BaCuScTe2Se (Cmcm) | r2SCAN+rVV10 with HSE06 band edges | p-type pinning level above the valence band edge: -0.41 eV | n-type Fermi-level limit below the conduction band edge: 0.27 eV
InSiTe3 (P-31m) | r2SCAN+rVV10 with HSE06 band edges | p-type pinning level above the valence band edge: -0.05 eV | n-type Fermi-level limit below the conduction band edge: -0.42 eV
CdMg₂S₂Se (No. 36) | r2SCAN+rVV10 with HSE06 band edges (remark: only lower bounds) | p-type pinning level above the valence band edge: 0.21 eV | n-type Fermi-level limit below the conduction band edge: -0.17 eV
ordered BaSe₀.₂₅S₀.₇₅ (No. 65) | r2SCAN+rVV10 with HSE06 band edges | p-type pinning level above the valence band edge: -0.13 eV | n-type Fermi-level limit below the conduction band edge: -1.51 eV
O₁₄Pb₅Ti₅ (No. 1) | r2SCAN with HSE06 band edges (remark: Its two limits cross in one growth, so at every Fermi level some native defect's formation energy is below zero, and by these energies the crystal would disorder or decompose in that growth) | p-type pinning level above the valence band edge: 1.89 eV | n-type Fermi-level limit below the conduction band edge: 2.86 eV
sulvanite-type copper tantalum telluride | r2SCAN+rVV10 with HSE06 band edges | p-type pinning level above the valence band edge: -0.28 eV | n-type Fermi-level limit below the conduction band edge: 0.25 eV
As₄Ga₂SiZn (No. 121) | r2SCAN with HSE06 band edges | p-type pinning level above the valence band edge: -0.01 eV | n-type Fermi-level limit below the conduction band edge: 0.70 eV
BaF₇GaZn (No. 14) | r2SCAN with HSE06 band edges (remark: only lower bounds) | p-type pinning level above the valence band edge: 0.74 eV | n-type Fermi-level limit below the conduction band edge: 1.48 eV
rhombohedral samarium oxyfluoride | r2SCAN with HSE06 band edges | p-type pinning level above the valence band edge: 1.55 eV | n-type Fermi-level limit below the conduction band edge: 0.78 eV
In3AsP2 (Cc) | r2SCAN+rVV10 with HSE06 band edges | p-type pinning level above the valence band edge: -0.58 eV | n-type Fermi-level limit below the conduction band edge: -0.90 eV
ordered In₀.₂₅Ga₀.₇₅N (No. 156) | r2SCAN with HSE06 band edges | p-type pinning level above the valence band edge: 1.11 eV | n-type Fermi-level limit below the conduction band edge: -1.50 eV
As₄Ba₂Sr (No. 43) | r2SCAN+rVV10 with HSE06 band edges | p-type pinning level above the valence band edge: -0.15 eV | n-type Fermi-level limit below the conduction band edge: -0.45 eV
Ga₂InSb₃ (No. 9) | r2SCAN+rVV10 with HSE06 band edges | p-type pinning level above the valence band edge: -0.85 eV | n-type Fermi-level limit below the conduction band edge: -0.34 eV
GaAl7O12 (R-3) | r2SCAN with HSE06 band edges | p-type pinning level above the valence band edge: 1.00 eV
Al₂Ca₂O₉Sn₂ (No. 60) | r2SCAN with HSE06 band edges | p-type pinning level above the valence band edge: 1.12 eV | n-type Fermi-level limit below the conduction band edge: 0.14 eV
Mg₄N₁₂P₆S (No. 217) | r2SCAN with HSE06 band edges | p-type pinning level above the valence band edge: 1.10 eV | n-type Fermi-level limit below the conduction band edge: 1.55 eV
Sc2S3 (C2/m) | r2SCAN with HSE06 band edges | p-type pinning level above the valence band edge: 0.68 eV | n-type Fermi-level limit below the conduction band edge: -0.61 eV
anorthite (CAS2) (No. 2) | r2SCAN with HSE06 band edges (remark: only lower bounds) | p-type pinning level above the valence band edge: 2.40 eV | n-type Fermi-level limit below the conduction band edge: 1.00 eV
In4Se3 (Pnnm) | r2SCAN+rVV10 with HSE06 band edges | p-type pinning level above the valence band edge: 0.25 eV | n-type Fermi-level limit below the conduction band edge: -0.20 eV
zirconium nitride bromide (ZrNBr) (No. 166) | r2SCAN+rVV10 with HSE06 band edges | p-type pinning level above the valence band edge: 0.32 eV | n-type Fermi-level limit below the conduction band edge: -1.30 eV
RhSbP (P21/c) | r2SCAN with HSE06 band edges | p-type pinning level above the valence band edge: -0.80 eV | n-type Fermi-level limit below the conduction band edge: -0.67 eV
As₄CdIn₄Se (No. 160) | r2SCAN+rVV10 with HSE06 band edges | p-type pinning level above the valence band edge: 0.14 eV | n-type Fermi-level limit below the conduction band edge: -0.61 eV
Ga7AlSb8 (F-43m) | r2SCAN+rVV10 with HSE06 band edges | p-type pinning level above the valence band edge: -0.78 eV | n-type Fermi-level limit below the conduction band edge: -0.13 eV
AgMg2GaTe4 (I-42m) | r2SCAN+rVV10 with HSE06 band edges | p-type pinning level above the valence band edge: 0.53 eV | n-type Fermi-level limit below the conduction band edge: 0.75 eV
HgMgSe₄Zn₂ (No. 121) | r2SCAN+rVV10 with HSE06 band edges | p-type pinning level above the valence band edge: -0.02 eV | n-type Fermi-level limit below the conduction band edge: 0.12 eV
2H-tungsten diselenide (No. 194) | r2SCAN+rVV10 with HSE06 band edges | p-type pinning level above the valence band edge: -2.03 eV | n-type Fermi-level limit below the conduction band edge: -1.04 eV
Mg2HgZnS4 (I-42m) | r2SCAN with HSE06 band edges | p-type pinning level above the valence band edge: 0.36 eV | n-type Fermi-level limit below the conduction band edge: 0.06 eV
AsS2 (P21) | r2SCAN+rVV10 with HSE06 band edges | p-type pinning level above the valence band edge: -0.10 eV
C17H16N2 (P-1) | r2SCAN+rVV10 with HSE06 band edges | p-type pinning level above the valence band edge: 1.18 eV | n-type Fermi-level limit below the conduction band edge: 0.43 eV
chalcopyrite zinc germanium phosphide (No. 122) | r2SCAN with HSE06 band edges | p-type pinning level above the valence band edge: -0.15 eV | n-type Fermi-level limit below the conduction band edge: 0.23 eV
Cd4TeSe2S (I-42m) | r2SCAN+rVV10 with HSE06 band edges | p-type pinning level above the valence band edge: -0.08 eV | n-type Fermi-level limit below the conduction band edge: -0.78 eV
bismuth copper oxyselenide (BiCuOSe) (No. 129) | r2SCAN with HSE06 band edges | p-type pinning level above the valence band edge: -0.42 eV | n-type Fermi-level limit below the conduction band edge: 0.46 eV